DFT (r2SCAN) predicts that an O atom (neighbours Ga at 1.87 Å (which has 4 O), Ga at 1.89 Å (5 O), Ga at 1.89 Å (4 O); 3.48 Å from the defect) at an O vacancy holding two H (charge 0; as two H on metals; the missing O was bonded to 3 Ga; nearest metals Ga at 1.6 Å, Ga at 1.8 Å, Ga at 2.7 Å, Ga at 2.8 Å and Ga at 3.4 Å) in amorphous form of Ga2O3 (remark: such values missed their lab check; a learned potential made the glass) has a NQCC C_Q for ¹⁷O of 6.49 MHz and an asymmetry parameter η of the electric field gradient tensor of 0.31.
DFT (PBEsol) gives the band of the Si-Cl stretch of Cl bonded to Si (mixed with the skeletal bend at Si bonded to two C, Cl and O; one mode per cell) at the reacting site after the step O-H* + SiMe3Cl → O-SiMe2Cl* + CH4 on amorphous SiO2 with a surface OH density of 4.1 nm⁻² (simulation cell of 1.5 nm²) (remark: not checked against measurements; one small patch, and a learned potential made the glass; the product may have lower forms; less sure, as it couples to atoms that were held; rough, from few k-points) an IR band intensity per simulation cell (sum over both field directions parallel to the surface) of 99 km/mol.
DFT (r2SCAN) gives Nb-vacancy-assisted migration of Nb-site Pt in Nb [Im-3m, #229] (path: the lowest for long-range travel) (remark: an unconfirmed saddle; the same calculation in PBEsol missed its lab check) a ΔP_min, lowest principal value of the transition-state elastic dipole tensor less the orientational average of the ground-state one (P > 0 for expansion) of -4.3 eV, an intermediate principal value of the saddle-point elastic dipole tensor relative to the orientation-averaged ground state (positive = expansive) of 3.2 eV and a largest principal value of the saddle-point elastic dipole tensor relative to the orientationally averaged ground-state dipole tensor (positive for lattice expansion) of 3.2 eV.
DD-PBE0 on HSE06 geometries gives interstitial Cu in zinc-blende SiGe [F-43m] (an ordered alloy, charge 0, spin 1/2, about Td symmetry, nucleus: Si with 4 Ge at 2.40 Å, 7.21 Å from the atom with the most spin, mean of 4 alike) (remark: probably depends on the cell's size) a spin-up minus spin-down electron count in the atom's Voronoi cell of 0.003 electrons.
DFT (r2SCAN) predicts that a Ga atom (bonded to 4 O; 3.67 Å from the defect) at interstitial H (charge +1; as a hydroxyl; nearest metals Zn at 2.3 Å, Ga at 2.5 Å, In at 2.6 Å, Zn at 2.8 Å and In at 2.9 Å) in a-InGaZnO4 at a low density of 5.53 g/cm³ (remark: such values missed their lab check; a learned potential made the glass) has a ⁷¹Ga QCC (C_Q) of -19.4 MHz and an asymmetry parameter η of the electric field gradient tensor of 0.62.
DFT (LDA) predicts that polar orthorhombic (Pca21) ZrO2 with Y on 12.5% of the cation sites and Mo on 6.25% of the cation sites (relaxed lattice parameters and positions (zero stress), one Zr26Y4Mo2O64 SQS, no configurational averaging) (remark: not checked against measurements; uncertain, as one strain is very soft) has a Hill-averaged bulk modulus of 198 GPa and an arithmetic mean of the Voigt and Reuss shear moduli of 96 GPa.
a collision-limit estimate on ωB97M-V//PBE0-D3(BJ) predicts that the gas-phase reaction Mg(iPr)Cl → MgCl + iPr (remark: not checked against measurements) has an upper bound on log10(k∞/s⁻¹) at 200 °C of -5.9, an upper bound on log10(k∞/s⁻¹) at 300 °C of -1.7 and an upper bound on log10(k∞/s⁻¹) at 400 °C of 1.3.
r²SCAN+rVV10 predicts that the etch step (*N)3SiF + HF(g) + HF(g) → (*N)2SiF2 + *NH + HF(g) (HF breaking the Si-N back bond, with a second HF as the proton's relay) on NH2/NH-terminated a-Si3N4 (4.3 NH2 nm⁻², 4.3 NH nm⁻²) (Si center, neighbors before reaction F (1.61 Å), N (1.74 Å), N (1.74 Å) and N (1.75 Å), scission of the 1.74 Å bond, 1.16 nm² cell) (remark: one patch of a glass that a learned potential made; one site of one small amorphous model; the surface is metastable, as it has a lower form) has an energy of the highest occupied state of the initial slab, referenced to vacuum of -4.72 eV and a pre-reaction lowest unoccupied energy level of the slab with respect to vacuum of -0.86 eV.
hybrid DFT (HSE06) gives the As-B pair (As_N–B_Ga) in hexagonal GaN (lowest-energy configuration for each charge state) (remark: not checked against measurements) a (+/2+) double donor level above the valence band of 0.50 eV, a d(ET − EV)/dp, +2/+1 level of -20 meV/GPa and a ∂(E_CBM − ε(+2/+1))/∂P of 58 meV/GPa.
HSE06 on r²SCAN+rVV10 geometries predicts that Y/F co-substituted tetragonal HfO2 of space group P42/nmc, with Y on 3.12% of cation sites and F on 1.56% of anion sites (relaxed lattice parameters and positions (zero stress), one Hf31YO63F SQS, no configurational averaging) (remark: not checked against measurements) has a calculated energy band gap (counting any defect levels) of 6.3 eV.
hybrid DFT (HSE06) predicts that missing O atom with Cl added, near the boundary of amorphous Al2O3 on amorphous InGaZnO4 (distance from interface 2 into the amorphous InGaZnO4: 0.7 Å) (remark: one site in one model; not checked against measurements) has an energy gain on capture of a free Cl atom (positive if bound) without change of the charge state +1 of 4.81 eV.
HSE06 ΔSCF on r²SCAN+rVV10 geometries gives a surface Hf atom (bonded to 6 O, and to N of the adsorbate; 3.3 Å below the adsorbate-free surface's top heavy atom) beside intact adsorbed NF3 on a-HfO2 (6.7 OH/nm²) (adsorbed at a surface density of 0.84 × 10¹⁴ per cm²) (remark: its lab check passed, but had no case like this; one small patch, and a learned potential made the glass; its calibration, in a metal, may not carry over; less sure for a transition metal in a compound) a Hf 4f7/2 core ionization energy (relative to the vacuum level of the surface with no adsorbate, calibrated using one experimental peak) of 20.79 eV.
r²SCAN-D4//ωB97X-D3(BJ) gives the process MoO2Cl2(OH2)(g) + e⁻ → MoO2Cl(OH2)(g) + Cl⁺(g) + 2e⁻ (remark: not checked against measurements) a thermodynamic threshold energy at 0 K of 16.79 eV.
r²SCAN+rVV10 predicts that the reaction SiH3CH3(g) → SiH2CH3* + H* (dissociative adsorption; SiH2CH3 goes to the Si rest atom and H to the Si adatom) at an adatom and the nearest rest atom (bare Si and bare Si) on adatom-reconstructed clean Si(111)-2×2 (surface supercell of 1.54 nm²) (remark: not checked against measurements) has a pre-reaction adsorption energy, negative when bound of -0.31 eV and an E_rxn (product vs. separated reactants) of -1.98 eV.
r²SCAN on r²SCAN+rVV10 geometries predicts that an O atom (in C2H6GaO; bonded to H and Ga, and to Zn of the surface) of the adsorbed product of the step O-GaEt2* + H2O → O-GaEt(OH)* + C2H6 (earlier: GaEt3 binds at O-H and loses Et as C2H6) on hydroxyl-terminated wurtzite ZnO(0001) with bridging OH at a surface density of 5.6 nm⁻² (adsorbed at a surface density of 0.92 × 10¹⁴ per cm²) (remark: the slab has an unscreened polarization field; the product may have lower forms) has a ground-state QTAIM charge of O of -1.30 e, a Bader charge on O in the core-hole state, including the charge of the hole of -0.83 e and a Bader electron gain ΔN of the adsorbate in response to core ionization (overestimates the transferred charge) of 0.25.
DFT (r2SCAN) gives Cu_i migration in rutile SnO2 (path: the lowest for long-range travel along one line, charge +1) (remark: not checked against measurements) a ΔP_min, lowest principal value of the transition-state elastic dipole tensor less the orientational average of the ground-state one (P > 0 for expansion) of -1.9 eV, an intermediate principal value of the saddle-point elastic dipole tensor relative to the orientation-averaged ground state (positive = expansive) of -1.9 eV and a largest principal value of the saddle-point elastic dipole tensor relative to the orientationally averaged ground-state dipole tensor (positive for lattice expansion) of -1.4 eV.
BEEF-vdW on rev-vdW-DF2 geometries predicts that an ordered monolayer of the sulfonic acid C10H5F17O3S (R-SO3H → RSO3* + ½ H2, R = 1H,1H,2H,2H-perfluorodecyl) on bare Cu(111) substrate (remark: not checked against measurements; a small difference, which magnifies errors) has a grafting energy per additional molecule between grafting densities of 2.60 and 3.04 nm⁻² (negative = favourable) of -1.9 eV and a grafting energy per additional molecule between grafting densities of 3.04 and 3.64 nm⁻² (negative = favourable) of -1.9 eV.
LDA on r²SCAN+rVV10 geometries predicts that a free-standing (010) film of 6 cation layers cut from monoclinic (P21/c) Hf0.5Zr0.5O2 (Hf and Zr in alternate planes, 2×1 cell, bare) (remark: not checked against measurements) has a surface energy σ (mean of both faces) of 1.6 J/m2, an E_rel (reference: bulk monoclinic P21/c) of 455.4 meV per cation and a vacuum-level difference ΔE_vac between the two sides (absolute value) of 0.02 eV.
HSE06 on r²SCAN+rVV10 geometries predicts that a vacancy of Pb paired with a vacancy of O at the 180° domain wall on (100) in tetragonal PbTiO3 (with a and b clamped to SrTiO3, charge 0, defect at (0, 0, 0) and (-0.5, 0, -0.5) of the non-polar parent's cell, one defect per 65 Å² of wall) (remark: not checked against measurements) has an energy of attraction between the defect and the domain wall (negative if they repel) of 0.316 eV and an absolute value of the defect energy difference between the two domains of 0.500 eV.
DD-PBE0 on HSE06 geometries predicts that an Al-site vacancy (V_Al) in wurtzite AlN (charge -2, spin 1/2, about Cs symmetry, nucleus: Al with 4 N at 1.80 to 1.93 Å, 3.76 Å from the atom with the most spin, mean of 4 alike) has a ²⁷Al CQ of -9.38 MHz and a spin-up minus spin-down electron count in the atom's Voronoi cell of -0.001 electrons.
r²SCAN ΔSCF on HSE06 geometries predicts that the mean line of the regular Si atoms inside the 4H-SiC in a stack of SiO2 on the {0001} faces of 4H-SiC (structural model 4) (remark: one small model of the interface) has a Si 2p BE (vs. 4H-SiC VBM, calibrated to one measured line) of 99.58 eV.
rev-vdW-DF2 gives a fully strained (unrelaxed in-plane) epitaxial Cu layer on Ni(111) (remark: the same calculation in r2SCAN+rVV10 missed its lab check on wetting) a film growth energy per atom for ML 1 with unstrained bulk metal as the reference (negative sign = wetting) of -0.16 eV, a differential formation energy per atom of monolayer 2 (reference: unstrained bulk metal) of -0.01 eV, a differential formation energy per atom of monolayer 3 (reference: unstrained bulk metal) of 0.02 eV, a formation energy of the first monolayer per unit area, from the bulk metal and the bare substrate of -0.49 J/m2, a first-layer binding energy per atom with respect to isolated gas-phase atoms (positive if bound) of 3.76 eV and an energy cost per atom of placing the first monolayer in the second layer, with the substrate's top layer above it of 0.22 eV.
r²SCAN+rVV10 predicts that Na on As's site in monoclinic As2Se3 [P21/c] (on the 4e site with 3 Se neighbours at a mean 2.42 Å) has a Na–Se nearest-neighbour bond length for charge -2 of 2.84 angstrom and a sodium displacement from the lattice site in the -2 charge state of 0.54 angstrom.
harmonic transition-state theory on optB88-vdW//rev-vdW-DF2 gives the reaction H2* + F* → HF* + H* on Mo/N-terminated β-Mo2N(001) (remark: the same calculation in rev-vdW-DF2 missed its lab check on barriers) a log10 of the forward rate coefficient in s⁻¹ per surface site at 200 °C, for unit coverages of the reactants of 0.5, a log10 of the forward rate coefficient in s⁻¹ per surface site at 300 °C, for unit coverages of the reactants of 2.8, a log10 of the forward rate coefficient in s⁻¹ per surface site at 400 °C, for unit coverages of the reactants of 4.5 and a log10(k_rev/s⁻¹) at 300 °C, per site at unit coverages of 12.1.